r2SCAN meta-GGA run on NbN (Fm-3m), in tension along [221], other stresses relaxed (remark: in r2SCAN the structure is unstable, or nearly so, even before it's strained) finished: separation of the niobium–nitrogen neighbours most extended by the load at 0% applied tensile strain = 2.206 Å, separation of the niobium–nitrogen neighbours most extended by the load at 1% applied tensile strain = 2.208 Å, separation of the niobium–nitrogen neighbours most extended by the load at 2.5% applied tensile strain = 2.213 Å, separation of the niobium–nitrogen neighbours most extended by the load at 5% applied tensile strain = 2.223 Å, separation of the niobium–nitrogen neighbours most extended by the load at 6.2% applied tensile strain = 2.229 Å, separation of the niobium–nitrogen neighbours most extended by the load at 7.5% applied tensile strain = 2.235 Å